Computed values

| formula | symmetry | functional | result |
|---|---|---|---|
| Na3IrO4 | Cmmm | r²SCAN | stiffness matrix element C44 59.7 GPa; stiffness matrix element C55 57.0 GPa; stiffness matrix element C66 55.4 GPa |
| LaNi2Ge2 | I4/mmm | r²SCAN | average Bader charge of La 1.55 e; average Bader charge of Ni -0.32 e; average Bader charge of Ge -0.46 e |
| SiP2Se6 | R3 | r2SCAN+SOC | valence-band spin-splitting energy 42 meV; SOC-induced conduction-band spin splitting 0.00 meV; spin-splitting strength α in the conduction band 0.12 eV Å |
| NaPd(SO4)2 | C2/m | r²SCAN | n-type DOS effective mass 4.8 m_0; 300 K effective density of conduction-band states NC 2.7e+20 cm^-3; CB1–CB2 separation within the CBM spin channel 0.47 eV; mh* 6.6 m_0; mh* (DOS) 7.9 m_0; effective density of states in the valence band at 300 K 5.5e+20 cm^-3 |
| La4FeO8 | Cmmm | HSE | magnitude of the largest Fe magnetic moment within atomic spheres 3.11 μ_B; magnitude of the largest O magnetic moment within atomic spheres 0.11 μ_B |
| AgMnSeF2 | P4/mmm | HSE | calculated bandgap energy 0.00 eV |
| BaAg | Pnma | r²SCAN | volume-normalised absorption cross-section of a small spherical particle in water over 400–700 nm 37 μm²/μm³; volume-normalised absorption cross-section of a small spherical particle in water over 700–1350 nm 7.6 μm²/μm³ |
| ordered ZrSe0.5S1.5 | C2/m | r2SCAN+rVV10 | stiffness matrix element C11 40.3 GPa; stiffness matrix element C12 18.3 GPa; stiffness matrix element C13 40.8 GPa; stiffness matrix element C22 131 GPa; stiffness matrix element C23 18.9 GPa; stiffness matrix element C33 57.8 GPa |
| K5TcO6 | C2/m | r²SCAN | m*h (7° off [101]) 6.9 m_0; m*h (9° off [10−1]) 9.9 m_0; hole effective mass along [010] 23 m_0 |
| Sr2MnPtO6 | I4/m | r2SCAN+U | formation energy from the elements -2.11 eV/atom |
| Ca3MoO6 | R-3 | HSE | calculated bandgap energy 4.02 eV |
| Y4PtAg | F-43m | r²SCAN | shear modulus μ 26.7 GPa; elastic modulus (E) 70.3 GPa; Poisson coefficient 0.32; density ρ 7.00 g/cc; bulk modulus B 64.3 GPa; universal elastic anisotropy (AU) 0.03 |
| ScMoN2 | R-3m | r²SCAN | nearest-neighbour Mo–N distance 2.19 Å; nearest-neighbour Sc–N distance 2.19 Å |
| CaCuGa2Al | I-4m2 | r²SCAN | stiffness matrix element C11 117 GPa; stiffness matrix element C12 33.2 GPa; stiffness matrix element C13 60.5 GPa; stiffness matrix element C33 127 GPa; stiffness matrix element C44 44.7 GPa; stiffness matrix element C66 39.1 GPa |
| Mg2ZnSeS2 | Cmc21 | r²SCAN | electric field gradient Vzz at Mg 0.27 ×10²¹ V/m²; Mg-site field-gradient asymmetry parameter 0.52; Mg quadrupolar coupling constant CQ (absolute value) 1.32 MHz; highest nuclear quadrupole resonance frequency of magnesium 0.377 MHz; electric field gradient Vzz at Zn -0.88 ×10²¹ V/m²; Zn-site field-gradient asymmetry parameter 0.95 |
| Tl4SnS3 | P4/ncc | r2SCAN+rVV10 | energy spacing of the two uppermost valence bands 0.05 eV |